First-principles data

tristrontium dinitride (space group R-3c, rhombohedral) was studied in DFT (PBEsol), where its Hill shear modulus equals 26.42 GPa, its Young's modulus (Voigt–Reuss–Hill average) equals 68.87 GPa, its C11 equals 101.7 GPa, its C12 equals 50.69 GPa and its C13 equals 34.24 GPa.
Within PET-MAD-S 1.6 (machine-learned potential), W8Ta2Zr (space group C2/m, monoclinic) is found to have a Hill shear modulus of 93.40 GPa, a Young's modulus (Voigt–Reuss–Hill average) of 242.3 GPa, a Poisson's ratio from the Hill-averaged bulk and shear moduli of 0.297, a longitudinal sound speed in the polycrystalline material of 4.317 km s⁻¹, a transverse wave speed cT in a polycrystalline solid of 2.319 km s⁻¹ and a θD from elastic constants of 301.5 K.
Ga2MgGeN4 (space group Pmm2, orthorhombic) (lattice fixed to that of MgGa2SnN4) was studied in DFT (r2SCAN), where its Hill shear modulus equals 90.22 GPa, its Young's modulus (Voigt–Reuss–Hill average) equals 215.7 GPa, its Poisson's ratio from the Hill-averaged bulk and shear moduli equals 0.195, its longitudinal sound speed in the polycrystalline material equals 7.053 km s⁻¹ and its transverse wave speed cT in a polycrystalline solid equals 4.340 km s⁻¹.
Within SevenNet-0 (machine-learned potential), CuAg2Co (space group P4/mmm, tetragonal) (lattice fixed to that of CoPt2Cu) is found to have a Hill shear modulus of 33.51 GPa, a Young's modulus (Voigt–Reuss–Hill average) of 92.80 GPa, a C11 of 200.9 GPa, a C12 of 90.21 GPa, a C13 of 120.7 GPa and a C33 of 147.3 GPa.